Calculated properties

Hf3MoN2 in #44 | DFT-LDA | average volume per atom 14.1 Å³/atom
LuTeF in #166 | SevenNet-l3i5 (machine-learned potential) | bulk modulus B 57 GPa
Tb12FeCoBi4 in #6 | GGA-PBE | average volume per atom 28.2 Å³/atom
SnSi2C3 in #8, +0.75% biaxial strain in the (001) plane | GGA-PBE | calculated bandgap energy 1.00 eV
Pt2SSe3 in P-1 | PBE+D3(BJ) | enthalpy of formation -0.39 eV per atom
ZrPdSn in F-43m, +1.5% biaxial strain in the (111) plane | HSE | calculated bandgap energy 0.50 eV
CsCl-type RuSi | r²SCAN | enthalpy of formation -0.65 eV per atom; vs experiment: RuSi (phase not stated): formation enthalpy = -84.5 kJ/mol (298 K)
La2ScTiO6 in #123, at 1.5 GPa | GGA-PBE | cell length a 5.662 angstrom | c lattice constant 4.009 angstrom | theoretical density 6.029 g cm⁻³ | nearest-neighbor distance averaged over all atoms 2.145 angstrom | min. O–1NN distance 1.954 angstrom | longest center-to-vertex distance in the O coordination polyhedron 2.049 angstrom